Calculated properties

Calculations on tetragonal Bi₂CuY (P4/nmm, no. 129) with r²SCAN+rVV10 yield a wavelength of the reflectance dip of 630 nm and a R_min at the reflectivity dip of 53 %.